DFT results

When the reaction GeH4(g) + H* → GeH3* + H2(g) (exchange with a surface group; the two bonds swap partners) at a surface Si atom on biaxially strained H-covered Si(001)-(2×1), ε = −3.0% (surface cell area 2.22 nm²) is calculated with transition-state theory on rev-vdW-DF2//r2SCAN+rVV10 (remark: not checked against measurements; a lower path may exist), the log10 of the reaction rate per free site in s⁻¹ from the gas at 1 Torr and 400 °C is -13.8, the log10 of the reaction rate per free site in s⁻¹ from the gas at 1 Torr and 600 °C is -9.8, the log10 of the reaction rate per free site in s⁻¹ from the gas at 1 Torr and 800 °C is -7.2 and the log10 of the reaction rate per free site in s⁻¹ from the gas at 1 Torr and 1000 °C is -5.4.

When the etch step (*O)2Si(OH)2 + HBr(g) → (*O)2SiBr(OH) + H2O(g) (HBr replacing OH) on α-quartz SiO2(0001) with 9.7 geminal silanols per nm² (1.44 nm² cell) is calculated with transition-state theory on ωB97M-V//r2SCAN+rVV10 with a CCSD(T) cluster correction (remark: r2SCAN+rVV10 missed its lab check on barriers), the log10 of the reaction rate per free site (s⁻¹) from the gas at 1 Torr and 25 °C is -15.3, the log10 of the reaction rate per free site (s⁻¹) from the gas at 1 Torr and 250 °C is -7.8, the log10 of the reaction rate per free site (s⁻¹) from the gas at 1 Torr and 600 °C is -3.8, the log10 of the rate constant (s⁻¹) from the adsorbed state at 25 °C is -9.3 and the log10 of the rate constant (s⁻¹) from the adsorbed state at 250 °C is -0.4.